According to r2SCAN, CuReO4 (I41cd) has an average Bader volume of Cu of 12.5 Å^3, an average Bader volume of Re of 11.9 Å^3 and an average Bader volume of O of 16.1 Å^3. According to HSE06, CaNiGeSi2 (I4mm) has a calculated bandgap of 0.00 eV.